First-principles data

With DFT-r2SCAN, we obtain for BaThAt6 (P-31c) a density of 5.87 g/cm³ and an energy above competing phases of 7 meV/atom.

Calculations on hafnium tungstate (HfW2O8) (C2/m, #12) with DFT-HSE06 yield a volume of 17.0 Å³/atom.

Calculations on AgCs2CuO2 (Pnnm, #58) with DFT-HSE06 yield a calculated band gap of 2.30 eV.

Calculations on BHS (Cc, #9) with DFT-r2SCAN yield a formation energy of -0.35 eV/atom.